We ran r2SCAN-D4//ωB97X-D3(BJ) on the gas-phase dissociation Pt(CO)3(CNMe) → Pt(CO)2(CNMe) + CO (CNMe: methyl isocyanide) (remark: not checked against measurements) and found that its bond dissociation energy at 0 K is 0.82 eV.
When Ge on Al's site next to Ge on Al's site in alpha-Al2O3 (space group R-3c) (charge +1, spin 1/2, about C3 symmetry, nucleus: Ge with 6 O at 1.87 to 1.94 Å, part of the defect, 2.84 Å from the atom with the most spin) is calculated with HSE06 (remark: this charge is never the stable one; the isotropic part lacks core polarization), the principal ⁷³Ge hyperfine value (smallest in size) is -0.02 MHz, the principal ⁷³Ge hyperfine value (middle in size) is 0.37 MHz and the principal ⁷³Ge hyperfine value (largest in size) is 0.37 MHz.
When the Zr_Hf–Zr_Hf complex in o-hafnium oxide (space group Pca2_1, no. 29) (charge -1, spin 1/2, about C1 symmetry, nucleus: O with 2 Hf at 2.11 to 2.12 Å and 2 Zr at 2.20 to 2.26 Å, 2.2 Å from the atom with the most spin) is calculated with HSE06 (remark: the electron may be partly the host's own), the principal ¹⁷O hyperfine value (smallest in size) is -0.27 MHz, the principal ¹⁷O hyperfine value (middle in size) is 0.87 MHz, the principal ¹⁷O hyperfine value (largest in size) is -18.0 MHz and the core-polarization part of the isotropic ¹⁷O hyperfine coupling is 3.55 MHz.
When an F atom (in BF2; bonded to B, and to Al of the surface) of reacted BF3 (split into BF2 (on Al and N) and F (on Al)) on bare AlN(10-10) surface (coverage = 1.08/nm2) is calculated with r2SCAN on r2SCAN+rVV10 geometries (remark: other products may be lower), the Bader charge of F (ground state) is -0.89 e, the Bader charge of F (with the core hole, counting its charge) is -0.08 e and the adsorbate's gain of Bader electrons with the core hole (which overstates the charge transfer) is 0.21.
When a system of two uncharged Lu atoms in free space (lowest-lying state found, central collision (b = 0), energy in the centre-of-mass frame) is calculated with scalar-relativistic Hartree-Fock (remark: not checked against measurements), the distance of closest approach (at 1 eV) is 2.402 Å, the distance of closest approach (at 3 eV) is 2.165 Å, the distance of closest approach (at 10 eV) is 1.820 Å, the distance of closest approach (at 30 eV) is 1.511 Å, the distance of closest approach (at 100 eV) is 1.208 Å and the distance of closest approach (at 300 eV) is 0.970 Å.
When a Zn atom (bonded to 5 O; to 4 O without the defect; 3.85 Å from the defect) at interstitial H (charge -1; as H on metal; nearest metals Zn at 1.6 Å, Zn at 1.6 Å, Ga at 2.7 Å, Ga at 3.0 Å and Ga at 3.4 Å) in amorphous GaZnO_x (Ga/Zn = 1/1) is calculated with HSE06 on r2SCAN geometries (remark: such values missed their lab check; a learned potential made the glass; usually not the lowest form at this charge; includes a lasting rearrangement of the glass), the quadrupole coupling C_Q of ⁶⁷Zn is 21.5 MHz.
When the band of the Si-O stretch of OH bonded to Si (mixed with the motion of the slab's own bonds; the higher in wavenumber of 2 such; one mode per cell) at the reacting site after the step Ge-O-H* + HfCl4 → Ge-O-HfCl3* + HCl (earlier: GeCl4 binds at O-H and loses Cl as HCl, then H2O replaces the grafted group's Cl with OH, releasing HCl (three times)) on low-cristobalite SiO2(101) (single-silanol coverage: 4.9 nm⁻²) (cell area 1.6 nm²) is calculated with PBEsol (remark: not checked against measurements; the product may have lower forms), the infrared intensity (per cell, field normal to the surface) is 4.4 km/mol.
We ran RPBE at r2SCAN's lattice on the B_Ga–H_i complex in gallium arsenide (GaAs) (charge -1, C3v symmetry, local vibrational mode: the 2nd highest of 4, a bend or wag of H across its bond to B, 2-fold degenerate) and found that its harmonic wavenumber (64-site cell, one k-point) is 973 cm-1.
We ran r2SCAN with a full core hole on an O atom (neighbours Ga at 1.85 Å (which has 4 O), Zn at 1.97 Å (4 O), Ga at 2.09 Å (5 O), In at 2.21 Å (5 O)) in amorphous In-Ga-Zn-O (In:Ga:Zn = 1:4:1) (quenched, defect-free, sample ID 5, 1 eV broadening applied, energy calibrant: measured ZnO peak) (remark: such values missed their lab check; a learned potential made the glass) and found that its onset of the O K-edge absorption (where the cross-section reaches 0.25 Mb) is 532.80 eV, its centroid of the O K-edge absorption (over 528 to 548 eV) is 538.76 eV, its peak energy of the O K-edge absorption (1st of 3 peaks) is 535.2 eV, its peak energy of the O K-edge absorption (2nd of 3 peaks) is 539.8 eV and its peak energy of the O K-edge absorption (3rd of 3 peaks) is 546.1 eV.
We ran RPBE//r2SCAN+rVV10 on a rearranged form of bare monoclinic ZrO2(001), after replacing 5.6 O per nm² by S (1.07 nm² surface cell) (remark: a rebuilt layer, which a real surface needn't reach) and found that its shift of the vacuum level from the unmodified surface (against the potential deep in the slab) is 0.91 eV.
We ran RPBE on r2SCAN geometries on In_i in trigonal ditantalum nitride (Ta2N) (space group P-31m, no. 162) (remark: not checked against measurements) and found that its solution energy (against bulk In) is 9.10 eV.
When the TS of the protolysis BCl(NH2)2(g) + NH3(g) → B(NH2)3(g) + HCl(g) (on the S = 0 spin surface) is calculated with ωB97X-D3(BJ), the B-Cl distance (breaking bond) is 2.53 Å, the B-Cl Mayer bond order (breaking bond) is 0.54, the H-N distance (breaking bond) is 1.05 Å, the H-N Mayer bond order (breaking bond) is 0.83, the B-N distance (forming bond) is 1.58 Å and the B-N Mayer bond order (forming bond) is 0.90.
We ran ωB97M-V/SMD//B3LYP-D4 on the second transition state in the aqueous cleavage of the Si-O bond of Si(OH)3-OH by water (helped by NH3) (3 further explicit waters, etchant at 1 mol/L, associative path; at this point: H transfer) and found that its Si-O Wiberg bond order (bond to the leaving group) is 0.60, its intrinsic atomic orbital charge on the central Si is 1.87 e and its intrinsic atomic orbital charge on the leaving O is -0.96 e.
We ran PBEsol on a random distribution of interstitial carbon in tetragonal titanium aluminide (TiAl) (space group P4/mmm, no. 123) (c = 5.9/100 per lattice site) and found that its density of states at the Fermi level is 0.81 states/(eV atom).
When the reactant complex of the gas-phase ligand exchange Cu(P(CH3)3)(acac) + BH3 → CuH(P(CH3)3) + BH2OC(CH3)(CHC(CH3)(O)) (singlet; acac: acetylacetonate) is calculated with PBE0-D3(BJ)//ωB97X-D3(BJ) (remark: not checked against measurements), the enthalpy at 298 K relative to the separated reactants is -123.7 kJ/mol.
When vanadium substituting for Si in orthorhombic disilicon dinitride oxide (Si2N2O) (space group Cmc2_1, no. 36) (charge -2, spin 3/2, about C1 symmetry, nucleus: V with 1 O at 1.92 Å and 3 N at 2.04 to 2.05 Å, part of the defect and with the most spin) is calculated with HSE06 (remark: transition-metal guests' couplings missed their lab check; the orbital term is left out, and may be large), the principal ⁵¹V hyperfine value (smallest in size) is -77.6 MHz, the principal ⁵¹V hyperfine value (middle in size) is -102 MHz, the principal ⁵¹V hyperfine value (largest in size) is -108 MHz and the core-polarization part of the isotropic ⁵¹V hyperfine coupling is -213 MHz.
We ran r2SCAN-D4/SMD//B3LYP-D4 with 12 explicit outer waters on the aqueous equilibrium [Cu(H2O)4]⁺ + C6H18N4 ⇌ [Cu(C6H18N4)]⁺ + 4 H2O (ligand, in any protonation state: triethylenetetramine) (remark: the same calculation in ωB97M-V/SMD missed its lab check; the method's mean absolute error on like measurements is 2.9 log units) and found that its log10 of the binding constant at 25 °C is 16.4.
When a surface N atom (bonded to 3 Ga, and to Mg of the adsorbate; 0.1 Å above the adsorbate-free surface's top heavy atom) beside intact adsorbed MgCp2 on bare GaN(10-10) surface (coverage = 1.01/nm2) is calculated with r2SCAN+rVV10 (remark: partly dissociated, with a bond stretched by over 18%), the shortest bond length N-Ga is 1.87 Å, the longest bond length N-Ga is 1.96 Å and the bond length N-Mg (to the adsorbate) is 2.15 Å.
When Fe_Ti in rutile titanium dioxide (total magnetic moment 5 μB for q = -1 and 4 μB for q = -2) is calculated with HSE06 (remark: depends on the cell's size), the mass-weighted displacement ΔQ between the charge states (-1/-2) is 2.86 amu^½ Å and the largest displacement of an atom between the charge states (-1/-2) is 0.11 Å.
When ZnO with dual cation substitution by Na (25%) and Al (25%) in the layered-hexagonal (h-BN-type) phase, layers held planar (fully relaxed Zn24Na12Al12O48 supercell, one special quasi-random structure) is calculated with r2SCAN+rVV10, the volume per cation site is 22.48 Å³ and the c/a ratio is 1.229.
We ran binary-encounter-Bethe (BEB) theory on Hartree-Fock orbitals with an ωB97M-V threshold on gaseous Co(OMe) (name: methoxocobalt) (remark: not checked against measurements; its ionization threshold is unsure; a ground state's spin is unsure; spin-contaminated) and found that its total electron-impact ionization cross section at 8 eV is 0.0461 Å², its total electron-impact ionization cross section at 10 eV is 0.509 Å², its total electron-impact ionization cross section at 12 eV is 1.04 Å² and its total electron-impact ionization cross section at 15 eV is 1.95 Å².
When [Rh(C6H5N3)(OH)(H2O)4]²⁺(aq) (octahedral, singlet, ligand bound by 1 ring N, protonated at ring N; ligand, in any protonation state: benzotriazole) is calculated with ωB97M-V/SMD//B3LYP-D4 with no outer waters, the intrinsic atomic orbital charge on Rh is 1.35 e, the intrinsic atomic orbital charge on the benzotriazole ligand is 0.34 e, the intrinsic atomic orbital charge on the hydroxide ligand is -0.52 e, the mean intrinsic atomic orbital charge per water ligand is 0.21 e and the intrinsic atomic orbital charge on the most positive H is 0.450 e.
We ran r2SCAN on vacancy-mediated As diffusion on the Si sublattice in zinc blende silicon carbide (path: the lowest for long-range travel, charge 0) (remark: a rival form or path lies close; not checked against measurements) and found that its lowest principal value of the saddle's elastic dipole less the ground state's orientation average (positive if it expands the crystal) is 0.9 eV, its middle principal value of the saddle's elastic dipole less the ground state's orientation average (positive if it expands the crystal) is 16.4 eV and its highest principal value of the saddle's elastic dipole less the ground state's orientation average (positive if it expands the crystal) is 23.9 eV.
We ran r2SCAN with semicore states on a Zn atom (bonded to 4 O at 1.89 to 2.00 Å) in amorphous In-Ga-Zn-O (In:Ga:Zn = 2:1:1) (no defects, quench #8) (remark: such values missed their lab check; a learned potential made the glass) and found that its quadrupole coupling C_Q of ⁶⁷Zn is -16.3 MHz.